DFT results

CaB3C3 in P-62m; r²SCAN+rVV10; lowest principal plasma energy 0.46 eV; flat-surface absorptance averaged over the solar spectrum 51 %; plasmonic figure of merit −ε′/ε″ at 633 nm 0.00; R(633 nm) 39 %; difference in %R between polarizations (λ = 633 nm) 37 points
PbInIBr$_{2}$ in No. 2; BEEF-vdW; magnetic moment per atom 0.0 μB/atom